{"formula": "Pt14CuGe", "sg": "No. 2", "case": "no spin", "xc": "r2SCAN", "energy of formation [eV per atom]": -0.09}
{"formula": "Er8Co23PdB16", "sg": "No. 69", "xc": "r2SCAN", "volume [Å³ per atom]": 10.7}
{"formula": "Pb4PtIr3O14", "sg": "No. 12", "case": "(001)-oriented surface", "xc": "r2SCAN", "remark": "perhaps lowered by a distortion", "surface energy [J/m²]": 1.11}
{"formula": "NaAlSiO4", "sg": "I-4", "xc": "HSE06", "calculated band gap [eV]": 6.79}
{"formula": "Lu5Pd4Zr10N20", "sg": "No. 12", "case": "(001)-oriented surface", "xc": "r2SCAN", "surface energy [J/m²]": 1.34}
{"formula": "Nb2CBi", "sg": "P-3m1", "xc": "r2SCAN", "energy of formation [eV per atom]": -0.38}
{"formula": "SrGeSF", "sg": "No. 166", "xc": "HSE06", "calculated least direct gap [eV]": 0.37, "calculated band gap with spin-orbit coupling [eV]": 0.28}
{"formula": "Eu2Pd3Ag14", "sg": "No. 166", "case": "(21-31)-oriented surface", "xc": "r2SCAN", "surface energy [J/m²]": 1.04}
{"formula": "Co2NiPt3", "sg": "No. 164", "xc": "r2SCAN", "shear modulus [GPa]": 93, "Young's modulus [GPa]": 245}
{"formula": "Cu2Ti5O11", "sg": "No. 1", "xc": "r²SCAN+U", "density [g/cm³]": 3.86, "energy above competing phases [meV/atom]": 67}
{"formula": "MoBTe3", "sg": "No. 164", "xc": "r²SCAN+D4", "net moment [μB per atom]": 0.00}
{"formula": "Sr8Ca7AgO16", "sg": "No. 12", "xc": "r²SCAN0", "density [g/cm³]": 4.54, "energy above competing phases [meV/atom]": 72}
{"formula": "AgAl15O24", "sg": "No. 146", "case": "neutral O vacancy (V_O)", "xc": "r2SCAN", "change of the net moment by a vacancy [μB]": -2}
{"formula": "Na2Zn11S12", "sg": "No. 115", "xc": "r²SCAN, with faces that a learned potential relaxed and DFT didn't", "formation energy of a 5 nm particle, from slabs that a learned potential relaxed and DFT didn't [eV per atom]": -0.916}
{"formula": "La7Rh6", "sg": "No. 176", "xc": "r2SCAN", "energy of formation [eV per atom]": -0.77}
{"formula": "Zr3C2Te", "sg": "No. 166", "xc": "r2SCAN", "density [g/cm³]": 6.56, "energy above competing phases [meV/atom]": 142, "cohesive energy [eV/atom]": 6.65, "states at Fermi level [per eV per atom]": 0.49}
{"formula": "BaCaMgH6", "sg": "No. 146", "xc": "a fit to the RPA's screening (on r²SCAN's bands)", "inverse range of the screening [Å⁻¹]": 1.15}
{"formula": "Hf3Ge", "sg": "No. 82", "xc": "r2SCAN", "energy of formation [eV per atom]": -0.52}
{"formula": "Ba4PtSe3", "sg": "I4/mmm", "xc": "r²SCAN+rVV10", "volume [Å³ per atom]": 35.1}
{"formula": "CaAg2SnO4", "sg": "C2/c", "case": "Pd on Ag's site", "xc": "the study of a defect (r²SCAN+rVV10, along one configuration coordinate)", "room-temperature width of the acceptor's emission band [eV]": 0.24}
{"formula": "Zn2SnSiN4", "sg": "No. 7", "case": "(230)-oriented surface", "xc": "r2SCAN", "remark": "may be polar", "surface energy [J/m²]": 1.89}
{"formula": "YGeNbO6", "sg": "No. 14", "xc": "r2SCAN", "net moment [μB per atom]": 0.00}
{"formula": "Cu16CdZn7Si7PoTe32", "sg": "No. 8", "xc": "HSEsol", "volume [Å³ per atom]": 26.6}
{"formula": "Cu2SiSe3", "sg": "No. 9", "xc": "r²SCAN+rVV10", "energy of formation [eV per atom]": -0.34}